formula; space group; functional; mean atomic volume [A^3/atom]
Sb2S7; P-1; r2SCAN+D3(BJ); 26.3